Calculated properties

Task: estimate the r²SCAN result for a Zn atom (bonded to 4 O at 1.92 to 2.06 Å) in amorphous InGaZnO4 quenched at 270 K/ps (non-defective cell, melt-quench realization 1) (remark: such values missed their lab check; a learned potential made the glass).
Answer: zinc-67 quadrupolar coupling C_Q 17.7 MHz and quadrupole asymmetry parameter η 0.68